Q: What does HSE06 on r2SCAN geometries (VASP) give for one Ge atom replacing Si at a (6,2) stacking fault (double Shockley type) on the (0001) plane of silicon carbide (space group P6_3mc) (4H polytype, Zhdanov symbol read towards the Si-terminated face, charge state q = 0) (remark: not checked against measurements)?
A: The segregation energy at the site closest to the fault plane (relative to the bulk hexagonal site, negative if bound) is 0.018 eV.

Q: What does r²SCAN give for Li on Ru's site at the I1 stacking fault on (0001) in Ru (space group P63/mmc) (remark: not checked against measurements; the reference site may not be converged)?
A: The segregation energy at the site closest to the fault plane (negative = bound) is -0.211 eV and the E_seg at the most stable site near the fault, negative for binding is -0.214 eV.